When InAlNSb (P3m1) is calculated with GGA-PBE, the density of states N(E) averaged over approximately EF ± 0.4 eV is 0.228 states/eV per atom.
We ran vdW-DF-C09 on MgSn2Br6 (10-10) (P-31m) (12.2 Å thick layer) (remark: doubtful: it includes the strain energy of another functional's geometry) and found that its surface energy per unit area is 0.33 J/m^2.